Simulation summary

Ga2Al4PNAs4 (space group Cm, No. 8) by DFT-HSE06 => calculated direct band gap 1.068 eV
Mg4Hg3O7 (space group I4/mmm) by DFT-r2SCAN => heat of formation -1.7 eV/atom
ZnTlAlSe3Te (space group P1, No. 1), -1.5% equibiaxial strain in (001) by B3LYP => calculated direct band gap 1.526 eV, strain-induced change in total energy 2.360 meV/atom, mean in-plane stress σ∥ (positive = tensile) -0.864 GPa
ordered CaTe0.25Se0.75 (space group R-3m, No. 166) by TASK => hole effective mass mh* harmonically averaged over directions 0.567 m_0
Mg2YIr2 (space group I4/mmm), on the lattice of Mg2YFe2 by optB88-vdW => DOS within ~0.2 eV of EF 0.427 states/eV per atom
LaNi2P2 (space group I4/mmm) by DFT-PBEsol (remark: without LO-TO splitting) => highest Γ-point phonon frequency 331 cm-1
TiTa2C3 (space group Immm, No. 71) by DFT-r2SCAN => D_calc 11.42 g/cm3, mean nearest-neighbour distance 2.198 angstrom, unit-cell edge length a 3.128 angstrom, b-axis lattice constant 4.421 angstrom, unit-cell edge length c 9.377 angstrom, average nearest-neighbor distance at the 6-coordinate Ti site 2.202 angstrom
CaAg2GeSi (space group I4mm, No. 107) by HSE12+SOC => DOS within ~0.2 eV of EF 0.244 states/eV per atom